## Rb3Nb6SBr17 [C2/c]
r2SCAN+SOC results
valence-band spin splitting: 0.00 meV
spin-splitting parameter α of the valence band: 0.00 eV Å
CB spin splitting: 0.00 meV
linear spin-splitting coefficient of the conduction band: 0.00 eV Å

## LiPTeO5 [P-1]
r2SCAN+SOC results
valence-band spin splitting: 0.00 meV
spin-splitting parameter α of the valence band: 0.00 eV Å
CB spin splitting: 0.00 meV
linear spin-splitting coefficient of the conduction band: 0.00 eV Å

## InGa2AlSe6 [C2/c]
r2SCAN+SOC results
valence-band spin splitting: 0.00 meV
spin-splitting parameter α of the valence band: 0.00 eV Å
CB spin splitting: 0.00 meV
linear spin-splitting coefficient of the conduction band: 0.00 eV Å

## LiBaGaN2 [C2/m]
r2SCAN+SOC results
valence-band spin splitting: 0.00 meV
spin-splitting parameter α of the valence band: 0.00 eV Å
CB spin splitting: 0.00 meV
linear spin-splitting coefficient of the conduction band: 0.00 eV Å

## C12H22O2 [P21]
r2SCAN+SOC results
valence-band spin splitting: 0.00 meV
CB spin splitting: 0.00 meV

## CsKNaBi [P-3m1]
r2SCAN+SOC results
valence-band spin splitting: 0.00 meV
spin-splitting parameter α of the valence band: 0.00 eV Å
CB spin splitting: 0.00 meV
linear spin-splitting coefficient of the conduction band: 0.00 eV Å

## FrKNaSb [P-3m1]
r2SCAN+SOC results
valence-band spin splitting: 0.00 meV
spin-splitting parameter α of the valence band: 0.00 eV Å
CB spin splitting: 0.00 meV
linear spin-splitting coefficient of the conduction band: 0.00 eV Å

## Tl2HfBr4Cl2 [C2/m]
r2SCAN+SOC results
valence-band spin splitting: 0.00 meV
spin-splitting parameter α of the valence band: 0.00 eV Å
CB spin splitting: 0.00 meV
linear spin-splitting coefficient of the conduction band: 0.00 eV Å

## Cs2HfBr4Cl2 [C2/m]
r2SCAN+SOC results
valence-band spin splitting: 0.00 meV
spin-splitting parameter α of the valence band: 0.00 eV Å
CB spin splitting: 0.00 meV
linear spin-splitting coefficient of the conduction band: 0.00 eV Å

## Mg2RuH4 [Cmcm]
r2SCAN+SOC results
valence-band spin splitting: 0.00 meV
spin-splitting parameter α of the valence band: 0.00 eV Å
CB spin splitting: 0.00 meV
linear spin-splitting coefficient of the conduction band: 0.00 eV Å

## Cs2Hg3S4 [Ibam]
r2SCAN+SOC results
valence-band spin splitting: 0.00 meV
spin-splitting parameter α of the valence band: 0.00 eV Å
CB spin splitting: 0.00 meV
linear spin-splitting coefficient of the conduction band: 0.00 eV Å

## C15H11N3O3 [Cc]
r2SCAN+SOC results
valence-band spin splitting: 0.00 meV
CB spin splitting: 0.00 meV

## C24H40O6 [P-1]
r2SCAN+SOC results
valence-band spin splitting: 0.00 meV
spin-splitting parameter α of the valence band: 0.00 eV Å
CB spin splitting: 0.00 meV
linear spin-splitting coefficient of the conduction band: 0.00 eV Å

## K2Th2S5 [Cmce]
r2SCAN+SOC results
valence-band spin splitting: 0.00 meV
spin-splitting parameter α of the valence band: 0.00 eV Å
CB spin splitting: 0.00 meV
linear spin-splitting coefficient of the conduction band: 0.00 eV Å

## C12H14ClN3 [P-1]
r2SCAN+SOC results
valence-band spin splitting: 0.00 meV
spin-splitting parameter α of the valence band: 0.00 eV Å
CB spin splitting: 0.00 meV
linear spin-splitting coefficient of the conduction band: 0.00 eV Å

## ordered TlIn0.5Ga0.5Te2 [I-42m]
r2SCAN+SOC results
valence-band spin splitting: 0.00 meV
CB spin splitting: 2 meV

## NaC2N3 [P21/c]
r2SCAN+SOC results
valence-band spin splitting: 0.00 meV
spin-splitting parameter α of the valence band: 0.00 eV Å
CB spin splitting: 0.00 meV
linear spin-splitting coefficient of the conduction band: 0.00 eV Å

## Sr2HIO6 [P1]
r2SCAN+SOC results
valence-band spin splitting: 1 meV
CB spin splitting: 0.00 meV

## C4H15NO12Si5 [P21]
r2SCAN+SOC results
valence-band spin splitting: 10 meV
spin-splitting parameter α of the valence band: 0.06 eV Å
CB spin splitting: 0.00 meV

## Ca5SnBr12 [C2/m]
r2SCAN+SOC results
valence-band spin splitting: 0.00 meV
spin-splitting parameter α of the valence band: 0.00 eV Å
CB spin splitting: 0.00 meV
linear spin-splitting coefficient of the conduction band: 0.00 eV Å

## C8H13ClN2O4Pd [P21/m]
r2SCAN+SOC results
valence-band spin splitting: 0.00 meV
spin-splitting parameter α of the valence band: 0.00 eV Å
CB spin splitting: 0.00 meV
linear spin-splitting coefficient of the conduction band: 0.00 eV Å

## La4N2Te3 [Pnma]
r2SCAN+SOC results
valence-band spin splitting: 0.00 meV
spin-splitting parameter α of the valence band: 0.00 eV Å
CB spin splitting: 0.00 meV
linear spin-splitting coefficient of the conduction band: 0.00 eV Å

## KBa2IO6 [R-3]
r2SCAN+SOC results
valence-band spin splitting: 0.00 meV
spin-splitting parameter α of the valence band: 0.00 eV Å
CB spin splitting: 0.00 meV
linear spin-splitting coefficient of the conduction band: 0.00 eV Å

## SrHfN2 [P4/nmm]
r2SCAN+SOC results
valence-band spin splitting: 0.00 meV
spin-splitting parameter α of the valence band: 0.00 eV Å
CB spin splitting: 0.00 meV
linear spin-splitting coefficient of the conduction band: 0.00 eV Å